Calculated properties

C20H17ClN2O4 in P1, at 4 GPa | rVV10 (remark: doubtful) | electron effective mass: 4.67 m_0
arsenopyrite-type IrN2 | HSE06 | electron effective mass: 1.43 m_0
AlS in Cmcm, on the lattice of GaS | LDA (remark: doubtful) | electron effective mass: 0.48 m_0
Sr3Al2O6 in I4/mmm, biaxially strained by -2.4% in the (100) plane | r2SCAN | electron effective mass: 0.64 m_0
C10H8N2S in P-1, 4.5 GPa | rVV10 | electron effective mass: 2.43 m_0
Li4Nb4SO7 in Cm, biaxially strained by +0.75% in the (001) plane | PBEsol | electron effective mass: 2.26 m_0
MgHg2Zn2S5 in C2221 | r2SCAN | electron effective mass: 0.17 m_0
PNO in I2_12_12_1 | r²SCAN+D3(BJ) | electron effective mass: 0.77 m_0
Pb2CN2Cl2 in C2/m | HSE06 | electron effective mass: 0.66 m_0
Zn6S2Se3Te in Pm | PBEsol | electron effective mass: 0.11 m_0
SiSn in P3m1, biaxially strained by -2.25% in the (0001) plane, cell otherwise fixed | r2SCAN | electron effective mass: 0.26 m_0
CTe2 in P4_2/mnm | LDA (remark: doubtful) | electron effective mass: 0.50 m_0
Ga2Sc3N5 in C2/m, biaxially strained by +2% in the (010) plane | r2SCAN (remark: doubtful) | electron effective mass: 0.49 m_0
C4H5N3O2 in P1 | HSE06+D3 (remark: doubtful) | electron effective mass: 2.66 m_0
ilmenite-type MgGeO3 in R-3, +1% uniaxial strain along [0001] | r²SCAN+rVV10 | electron effective mass: 0.35 m_0
Al4C2SSe in I-4 | HSE06 | electron effective mass: 0.31 m_0
PbHgZn2Se4 in P3m1 | SCAN (remark: doubtful: the cell isn't fully relaxed) | electron effective mass: 0.59 m_0
Al4B2N4AsP in Cm, constrained to the Ga4B2N4AsP lattice | mBEEF | electron effective mass: 0.34 m_0
WTeO6 in P3 | r2SCAN | electron effective mass: 0.74 m_0
BeCd3S4 in I-42m, -1% [110] uniaxial strain | PBEsol | electron effective mass: 0.17 m_0
C14H12O8S4 in P-1, 4.5 GPa | LDA | electron effective mass: 4.24 m_0
TiSiC2 in R3m, R3m-ordered, unlike-pair fraction 38% | PBEsol | electron effective mass: 0.92 m_0
C6H4ClN3 in P-1, 0.5 GPa | HSE06+D3(BJ) (remark: doubtful) | electron effective mass: 3.28 m_0
C5H5BrClN in Pca21, at 1 GPa | rVV10 | electron effective mass: 2.95 m_0